First-principles data

CdAl12O19 (P63/mmc) by the Bethe-Salpeter equation (on r2SCAN's bands) → Bethe-Salpeter binding energy E_b of the first singlet exciton 0.868 eV, energy of the lowest singlet exciton relative to the lowest triplet 40.2 meV, first bright exciton's oscillator strength in its most strongly absorbed polarisation 1.0 per nm³, total oscillator strength of the lowest bright exciton 0.34 per nm³, energy of the first non-dark singlet exciton relative to the lowest singlet 730 meV, energy offset ΔE of the lowest optically bright exciton from the lowest singlet state 836 meV
LiInGe2O6 (Pbca), gap: G0W0 by the Bethe-Salpeter equation (on r2SCAN's bands) → Bethe-Salpeter binding energy E_b of the first singlet exciton 0.440 eV
ZrGe2O6 (P-31m) by the Bethe-Salpeter equation (on r2SCAN's bands) → Bethe-Salpeter binding energy E_b of the first singlet exciton 0.781 eV, energy of the lowest singlet exciton relative to the lowest triplet 12.2 meV, first bright exciton's oscillator strength in its most strongly absorbed polarisation 0.4 per nm³, total oscillator strength of the lowest bright exciton 0.278 per nm³, energy of the first non-dark singlet exciton relative to the lowest singlet 56 meV, energy offset ΔE of the lowest optically bright exciton from the lowest singlet state 56 meV
wurtzite MgSe (P63mc), gap: HSE06 by the Bethe-Salpeter equation (on r2SCAN's bands) → Bethe-Salpeter binding energy E_b of the first singlet exciton 0.173 eV, energy offset ΔE of the lowest optically bright exciton from the lowest singlet state 0.000 meV, energy of the first non-dark singlet exciton relative to the lowest singlet 0.000 meV, total oscillator strength of the lowest bright exciton 0.63 per nm³, first bright exciton's oscillator strength in its most strongly absorbed polarisation 1.9 per nm³, energy of the lowest singlet exciton relative to the lowest triplet 13.3 meV
Ag2TiTeO6 (R3) by the Bethe-Salpeter equation (on r2SCAN's bands) → Bethe-Salpeter binding energy E_b of the first singlet exciton 0.266 eV, energy of the first non-dark singlet exciton relative to the lowest singlet 0.000 meV
ZrP2O6F2 (P-3m1) by the Bethe-Salpeter equation (on r2SCAN's bands) → Bethe-Salpeter binding energy E_b of the first singlet exciton 1.530 eV, energy of the lowest singlet exciton relative to the lowest triplet 36.5 meV, first bright exciton's oscillator strength in its most strongly absorbed polarisation 1.38 per nm³, total oscillator strength of the lowest bright exciton 0.92 per nm³, energy of the first non-dark singlet exciton relative to the lowest singlet 563 meV, energy offset ΔE of the lowest optically bright exciton from the lowest singlet state 563 meV
Nd3AlSe6 (Cmc21) by the Bethe-Salpeter equation (on r2SCAN's bands) → Bethe-Salpeter binding energy E_b of the first singlet exciton 0.179 eV, energy of the lowest singlet exciton relative to the lowest triplet 13.0 meV, energy of the first non-dark singlet exciton relative to the lowest singlet 13 meV
silicon disulfide (SiS2) (P21/c), gap: HSE06 by the Bethe-Salpeter equation (on r2SCAN's bands) → Bethe-Salpeter binding energy E_b of the first singlet exciton 0.683 eV, energy of the first non-dark singlet exciton relative to the lowest singlet 69 meV
MgZnSnO4 (Imma) by the Bethe-Salpeter equation (on r2SCAN's bands) → Bethe-Salpeter binding energy E_b of the first singlet exciton 0.276 eV, energy of the lowest singlet exciton relative to the lowest triplet 26.7 meV, first bright exciton's oscillator strength in its most strongly absorbed polarisation 1.2 per nm³, total oscillator strength of the lowest bright exciton 0.41 per nm³, energy of the first non-dark singlet exciton relative to the lowest singlet 0.000 meV, energy offset ΔE of the lowest optically bright exciton from the lowest singlet state 0.000 meV
Na2HgO2 (I4/mmm) by the Bethe-Salpeter equation (on r2SCAN's bands) → Bethe-Salpeter binding energy E_b of the first singlet exciton 0.897 eV, energy of the first non-dark singlet exciton relative to the lowest singlet 808 meV
Ga2TeS2 (I41md), gap: HSE06 by the Bethe-Salpeter equation (on r2SCAN's bands) → Bethe-Salpeter binding energy E_b of the first singlet exciton 0.3008 eV, energy offset ΔE of the lowest optically bright exciton from the lowest singlet state 205 meV, energy of the first non-dark singlet exciton relative to the lowest singlet 113 meV, total oscillator strength of the lowest bright exciton 0.86 per nm³, first bright exciton's oscillator strength in its most strongly absorbed polarisation 1.3 per nm³
Sr3Ge2O7 (I4/mmm) by the Bethe-Salpeter equation (on r2SCAN's bands) → Bethe-Salpeter binding energy E_b of the first singlet exciton 0.352 eV, energy of the lowest singlet exciton relative to the lowest triplet 47.5 meV, first bright exciton's oscillator strength in its most strongly absorbed polarisation 1.5 per nm³, total oscillator strength of the lowest bright exciton 0.97 per nm³, energy of the first non-dark singlet exciton relative to the lowest singlet 0.000 meV, energy offset ΔE of the lowest optically bright exciton from the lowest singlet state 0.000 meV